## one Zr atom on a free-standing trigonal-prismatic (1H) MoSe2 monolayer missing one Se atom from its upper face, at the saddle point for penetration through the sheet
r2SCAN+rVV10 results
remark: the highest hop lies on one face, not in the crossing
E_def(sheet): 0.48 eV